Calculated properties

[PET-OMat-S (machine-learned potential)] B6P (R-3m), at 3 GPa: frequency of the lowest Γ-point optical mode (negative values denote imaginary frequencies) = 332.8 cm-1
[GFN1-xTB (tight binding)] ZrSe2 (P-3m1), uniaxially strained by -2% along [1-100] (remark: doubtful: it relaxed to a cell whose proportions differ from the given one's by over 8%; without LO-TO splitting): highest Γ-point phonon frequency = 195 cm-1
[PET-OMAD-S+D3(BJ) (machine-learned potential)] ZnCl2 (R-3m): stiffness matrix element C44 = 5.99 GPa, ν (Hill average) = 0.295
[PBEsol] Sn2GeTe3 (P-3m1), -1% isotropic strain within the (0001) plane: εzz (z normal to the (0001) plane) = 1.001 %